{"compound": "intermetallic MgScCu2", "space_group": "P4/mmm", "method": "r2SCAN", "atomic volume [Å^3/atom]": 16.2}